Compound	Space group	System	Method	Remark	Result
Mn₂CrGeS₆	R3	+4.5% uniaxial deformation along [0001]	HISS	-	net magnetization 1.08 μ_B/atom
La₂FeHgO₆	R3̄	ordered, space group R3̄, 57% unlike pairs	DFT-r2SCAN	-	volume per atom 13.4 Å³ per atom
La₈Cu₂Ag	C2/m	(010)-plane biaxial strain: -2.4%, cell clamped out of plane	DFT (LDA)	-	density of electronic states g(E) within roughly 0.4 eV on either side of the Fermi level 1.132 states/eV per atom
V10CuAu	C2/m	-	mBEEF	-	density of electronic states g(E) within roughly 0.4 eV on either side of the Fermi level 1.044 states/eV per atom
Pb2CdTe3	I4/mmm	-	DFT (LDA)	doubtful: it includes the strain energy of another functional's geometry	heat of formation -0.28 eV atom⁻¹
LiScZr₂O₆	R3	-	DFT (LDA)	doubtful: it includes the strain energy of another functional's geometry	heat of formation -3.58 eV atom⁻¹
B20 CrGe	P213	-1% biaxial strain in the (001) plane	rSCAN	doubtful	volume per atom 13.7 Å³ per atom
C₄H₁₂Si	Pnma	under an applied pressure of 4 GPa	HSE06+D3	-	d_max from C to its first coordination shell 1.088 Å; ΔV/V_0 -21.91 %